Simulation summary

Crystal	System	Method	Remark	Energy difference ΔE relative to the bulk tetragonal rutile (P42/mnm) phase [meV per cation]	Relative energy of the corresponding bulk phase (bulk rutile, P42/mnm, taken as zero) [meV per cation]
a free-standing (101) film of 6 cation layers cut from anatase (I41/amd) TiO2	2×1 cell, bare	r2SCAN on r2SCAN+rVV10 geometries	not checked against measurements; these methods wrongly put other TiO2 phases below rutile	94.3	-42.5